Computed values

Formula; Space group; Method; Remark; Excess enthalpy over a mechanical mixture of Imm2 SnGe6Se5Te2 and Imm2 SnGe6S5Te2 [meV atom⁻¹]
SnGe6SeS4Te2; Imm2, #44; BLYP; doubtful: it includes the strain energy of another functional's geometry; 5.753